With r2SCAN+rVV10, we obtain for a vacuum-separated ZrO2 (100) slab containing 6 cation planes and constructed from the non-centrosymmetric orthorhombic structure (space group Pca2_1) (polar axis c, with 1 HCl taken up on each face per 26 Å² cell) (remark: not checked against measurements) a distance between cation planes 1 and 2, counting inward from the surface (average of top and bottom faces) of 2.654 Å, a distance between cation planes 2 and 3, counting inward from the surface (average of top and bottom faces) of 2.650 Å and a distance between cation planes 3 and 4, counting inward from the surface (average of top and bottom faces) of 2.646 Å.